crystal & space group & system & theory & remark & result \\
\hline
CuCr2Te4 & I41/amd & substitutional bismuth on the copper site, 1 in 4 & DFT-PBEsol & - & ΔE_sub 1.35 eV \\
Mg4ZrZn5 & P4/mmm & - & DFT-PBEsol & doubtful & density of electronic states g(E) within roughly 0.2 eV on either side of the Fermi level 0.329 states/eV per atom \\
MgRh3In2 & P4/mmm & substitutional lead on the indium site, 1 in 8 & OFR2 & doubtful: it includes the strain energy of another functional's geometry & ΔE_sub 1.16 eV \\
(10-10)-oriented Ag5Se surface & P-62m & 8.7 Å film & DFT (LDA) & doubtful: it includes the strain energy of another functional's geometry & specific surface energy 0.96 J m-2 \\
Pt3NiO8 & R-3m & sheet, 2 layers & rVV10 & - & ionization potential 7.38 eV \\
CdIn2GeN4 & I-42m & - & rSCAN & - & mean atomic volume 14.3 A^3/atom \\
magnesium hexafluorostannate (MgSnF6) & R-3 & (11-20) surface plane, 13.3 Å film & r2SCAN+SOC & doubtful: it includes the strain energy of another functional's geometry & specific surface energy 0.77 J m-2 \\
Na2ZnGe2Se6 & Fmmm & As substituting for Se (2-fold site), 1 in 24 & PBEsol+D3 & doubtful: it includes the strain energy of another functional's geometry & ΔE_sub 1.67 eV \\
Cd4SSe2Te & Amm2 & substitutional indium on the cadmium site (next to 2 S and 2 Se), 25% In & DFT-r2SCAN & - & lattice constant a 4.619 Å; lattice parameter b 8.740 Å; unit cell dimension c 12.12 Å; average bond length at the dopant site (4 nearest neighbors) 2.718 Å; relative change in volume per atom 3.650 % \\
BaPbSr2Hf2S8 & Amm2 & - & PET-OMat-S (machine-learned potential) & - & ΔEf -1.60 eV per atom \\
CrPO5 & - & substitutional nitrogen on the phosphorus site in a sheet, 1 in 4 & DFT-PBEsol & - & ionization potential 6.83 eV \\
(110)-oriented Mn3Pt2Ni5 surface & Pmmm & 8.4 Å film & HSE03 & doubtful: the k-mesh, or the interpolation on it, may be too coarse & workfunction 4.44 eV \\
HgRhF6 & R-3 & neutral native rhodium interstitial, 32-atom cell & DFT-r2SCAN & - & largest displacement magnitude among host-lattice atoms 0.563 Å \\
Ga5P2AsSb2 & Imm2 & (100) surface, 8.1 Å film & DFT-HSE06 & - & mean nearest-neighbour distance 2.433 Å; film thickness t from the outermost nuclear positions 7.354 Å; minimum interatomic distance 2.334 Å \\
famatinite-type In0.25Ga0.75P & - & substitutional cadmium on the indium site, 1 in 4 & DFT-HSE06 & - & computed largest gap near EF 2.066 eV; computed HOMO-LUMO gap 0.000 eV \\
La2Si2O7 & C2/m & - & r2SCAN+D4 & - & ΔEf -3.47 eV per atom \\